{"formula": "Cl6 Mo1", "sg": "Im-3m", "xc": "rev-vdW-DF2", "energy of formation [eV/atom]": -0.87}
{"formula": "caesium silver antimony bromide (Cs2AgSbBr6)", "sg": "Fm-3m", "case": "on the lattice of Cs2AgSbCl6", "xc": "GGA-PBEsol", "static permittivity": 11.6}
{"formula": "LiPd2Sn", "sg": "Fm-3m", "xc": "WC", "calculated band gap [eV]": 0.00}
{"formula": "platinum (Pt)", "xc": "RPBE", "density of states within about 0.2 eV of the Fermi level [states/eV per atom]": 1.896, "mean Fermi velocity [10⁵ m/s]": 4.078}
{"formula": "NiCdGa4Bi4", "sg": "C222", "case": "at 3 GPa", "xc": "GGA-PBEsol", "density of states within about 0.2 eV of the Fermi level [states/eV per atom]": 0.476}
{"formula": "BaSrCaMgSi2O8", "sg": "P3m1", "case": "+3% uniaxial strain along [0001], other dimensions held", "xc": "rigid-ion Morse (force field)", "energy relative to the unstrained cell [meV/atom]": 7.616, "uniaxial stress, positive in tension [GPa]": 5.822}
{"formula": "GaAl5P6", "sg": "Cm", "case": "-2.4% uniaxial strain along [010], other dimensions held", "xc": "GGA-PBEsol", "hole mass (harmonic mean over directions) [m_e]": 0.321, "energy relative to the unstrained cell [meV/atom]": 6.005, "uniaxial stress, positive in tension [GPa]": -3.993}
{"formula": "cubic SrZrO3", "sg": "Pm-3m", "xc": "GGA-PBE", "remark": "doubtful: it includes the strain energy of another functional's geometry", "energy of formation [eV/atom]": -3.20, "lab value": "SrZrO3 (Pnma): formation enthalpy = -422.6 kcal/mol (298 K)"}
{"formula": "Pd1 Pt3", "sg": "Pm-3m", "xc": "GGA-PBE", "density of states within about 0.2 eV of the Fermi level [states/eV per atom]": 1.875}
{"formula": "ordered Hf0.5Ti0.5Cl4", "sg": "P2", "case": "+3% uniaxial strain along [001], other dimensions held", "xc": "PBE+D3(BJ)", "mean distance to the nearest neighbour [Å]": 2.322, "shortest distance from Cl to its first shell of neighbours [Å]": 2.183, "longest distance from Cl to its first shell of neighbours [Å]": 2.646}
{"formula": "C2 Co1 Ni1", "sg": "Amm2", "xc": "MACE-MPA-0 (machine-learned potential)", "volume [Å³/atom]": 7.8}
{"formula": "rock-salt strontium monotelluride", "case": "+0.8% biaxial strain in the (001) plane", "xc": "GGA-PBEsol", "volume [Å³/atom]": 36.6}
{"formula": "Al1 C2 Ga1 W4", "sg": "P-6m2", "xc": "MACE-MPA-0 (machine-learned potential)", "remark": "without LO-TO splitting", "top optical phonon [cm-1]": 396}
{"formula": "Pb2SnTiO6", "sg": "P4mm", "case": "started as P4mm", "xc": "GW (G0W0@PBE)", "calculated band gap [eV]": 3.68}
{"formula": "Ag1 La1 O7 Ta2", "sg": "I-4m2", "case": "-3% uniaxial strain along [110], other dimensions held", "xc": "r2SCAN+D3(BJ)", "remark": "doubtful", "hole mass (harmonic mean over directions) [m_e]": 3.592}
{"formula": "WC-type NbN", "sg": "P-6m2", "xc": "WC", "density of states within about 0.2 eV of the Fermi level [states/eV per atom]": 0.115}
{"formula": "Al1 As1 Ga2 P2", "sg": "P3m1", "xc": "GFN1-xTB (tight binding)", "volume [Å³/atom]": 22.3}
{"formula": "ordered W0.5Mo0.5N", "sg": "Pmm2", "case": "+1.5% uniaxial strain along [100], other dimensions held", "xc": "SevenNet-0 (machine-learned potential)", "energy relative to the unstrained cell [meV/atom]": 3.304, "uniaxial stress, positive in tension [GPa]": 6.651}
{"formula": "Ag3 Co1 Cu2 In6", "sg": "P2/m", "xc": "GGA-PBE", "density [g/cm³]": 7.881, "mean distance to the nearest neighbour [Å]": 2.736, "lattice constant a [Å]": 5.491, "lattice constant b [Å]": 9.313, "lattice constant c [Å]": 5.647, "β of the conventional cell [°]": 119.0}
{"formula": "Ge2 S3 Sn1", "sg": "Cm", "xc": "r²SCAN", "remark": "doubtful: the gap is so narrow that the bands may be inverted", "hole mass (harmonic mean over directions) [m_e]": 0.433}
{"formula": "Au3 Co2 Fe2 Pt1", "sg": "P4mm", "xc": "MACE-MPA-0 (machine-learned potential)", "volume [Å³/atom]": 14.8}
{"formula": "ordered Hf0.2Zr0.8N", "sg": "C2/m", "xc": "GGA-PBEsol", "volume [Å³/atom]": 11.7}
{"formula": "Co1 Fe2 Mn1 Ni8", "sg": "Pmm2", "case": "+2.4% uniaxial strain along [010]", "xc": "PET-OMat-S (machine-learned potential)", "energy relative to the unstrained cell [meV/atom]": 3.261, "uniaxial stress, positive in tension [GPa]": 4.020}
{"formula": "ordered Cd0.5Hg0.5I2", "sg": "C2/m", "xc": "PBE+D3(BJ)", "volume [Å³/atom]": 35.9}
{"formula": "ordered In0.125Ga0.875Se", "sg": "P3m1", "xc": "HSE06@PBE", "calculated smallest direct gap [eV]": 1.305}
{"formula": "hafnium(IV) selenide (HfSe2)", "sg": "P21/c", "xc": "GGA-PBE", "density [g/cm³]": 7.858, "mean distance to the nearest neighbour [Å]": 2.669, "lattice constant a [Å]": 6.424, "lattice constant b [Å]": 6.694, "lattice constant c [Å]": 6.696, "β of the conventional cell [°]": 99.01, "lab value": "HfSe2 (P-3m1): density = 7.46 g/cm³"}
{"formula": "Co1 Pd1 Si2", "sg": "P21", "case": "-4.5% biaxial strain in the (001) plane", "xc": "GGA-PBEsol", "lattice constant a [Å]": 4.383, "lattice constant b [Å]": 4.405, "lattice constant c [Å]": 4.994, "density [g/cm³]": 7.633, "mean distance to the nearest neighbour [Å]": 2.333, "shortest distance from Pd to its first shell of neighbours [Å]": 2.392}
{"formula": "silicon dioxide (SiO2)", "sg": "C2/c", "case": "-0.8% biaxial strain in the (010) plane", "xc": "GGA-PBE", "remark": "doubtful", "hole mass (harmonic mean over directions) [m_e]": 2.738}
{"formula": "C1 Hf1 K4 O6", "sg": "Imm2", "xc": "r²SCAN", "energy of formation [eV/atom]": -2.17}
{"formula": "Au1 Cd1 Pb8", "sg": "C222", "xc": "GGA-PBE", "density [g/cm³]": 10.53, "mean distance to the nearest neighbour [Å]": 3.016, "lattice constant a [Å]": 7.130, "lattice constant b [Å]": 12.17, "lattice constant c [Å]": 7.152, "mean distance from the Cd site to its 8 nearest neighbours [Å]": 3.151}
{"formula": "Ge1 Pb1 Te2 Tl2", "case": "atomically thin sheet, -2.4% uniaxial strain along a shortest lattice vector", "xc": "GGA-PBEsol", "remark": "doubtful", "density of states within about 0.2 eV of the Fermi level [states/eV per atom]": 0.034}
{"formula": "S1 Te2 Zr3", "sg": "R32", "case": "+1.6% biaxial strain in the (0001) plane", "xc": "GGA-PBE", "strain normal to the (0001) plane [%]": -1.240}